Computed values

GaAlSb<sub>2</sub> in I-42d, (110) surface, 17.4 Å thick layer; DFT-LDA; computed smallest direct gap: 0.869 eV